r2SCAN predicts that a neutral S vacancy in CoFeRh4S8 (F-43m) (site 16e at 0.39 0.39 0.39, S-rich) has a defect formation enthalpy ΔH$_f$ of 2.86 eV.

r2SCAN gives a neutral Ba vacancy in Ba20Ga5Ir7O44 (Pm) (site 1a at 0.07 0 0.73, Ba-rich) a defect formation enthalpy ΔH$_f$ of 6.14 eV.

r2SCAN gives a neutral Si vacancy in HfCo2Si2 (I4/mmm) (Si-rich) a defect formation enthalpy ΔH$_f$ of 3.50 eV.

r2SCAN gives the point defect $\mathrm{V_{B}}$[0] in hP12-WB$_2$ (P6$_3$/mmc, No. 194) (B-rich growth, Wyckoff site 2b at x = 0, y = 0, z = 0.25) a defect formation enthalpy ΔH$_f$ of -0.74 eV.

r²SCAN+rVV10 gives the point defect $\mathrm{V_{Ba}}$[0] in orthorhombic Ba$_5$P$_4$ (Cmce, No. 64) (under Ba-rich growth conditions, 4a site at x = 0, y = 0, z = 0) a defect formation enthalpy ΔH$_f$ of 3.02 eV.

r2SCAN gives a neutral Zr vacancy in Zr5Ga2C3 (R-3m) (site 6c at 0 0 0.19, Zr-rich) a defect formation enthalpy ΔH$_f$ of 5.28 eV.

r2SCAN gives a neutral O vacancy in SrSc2O4 (Pnma) (site 4c at 0.38 0.25 0.52, O-rich) a defect formation enthalpy ΔH$_f$ of 7.07 eV.

r2SCAN gives the point defect $\mathrm{Vac_{Ni}}$[0] in tetragonal V$_2$NiRh$_5$ (I4/mmm, No. 139) (Ni-rich chemical potentials) a defect formation enthalpy ΔH$_f$ of 2.28 eV.

r2SCAN predicts that the point defect $\mathrm{V_{Zn}}$[0] in trigonal ordered Mg$_{0.5}$Zn$_{0.5}$O (P3m1, No. 156) (Zn-rich chemical potentials) has a defect formation enthalpy ΔH$_f$ of 6.46 eV.

r2SCAN gives the point defect $\mathrm{V_{Ir}}$[0] in tetragonal LaIrGe$_3$ (I4mm, No. 107) (Ir-rich chemical potentials) a defect formation enthalpy ΔH$_f$ of 2.71 eV.

r2SCAN predicts that the point defect $\mathrm{V_{Al}}$[0] in tetragonal MoCr$_2$MnAl$_2$ (P4mm, No. 99) (Al-rich growth, Wyckoff site 1b at x = 0.5, y = 0.5, z = 0.18) has a defect formation enthalpy ΔH$_f$ of 2.81 eV.

r²SCAN+rVV10 predicts that a neutral Si vacancy in La5Si2P2 (Cmce) (Si-rich) has a defect formation enthalpy ΔH$_f$ of 2.75 eV.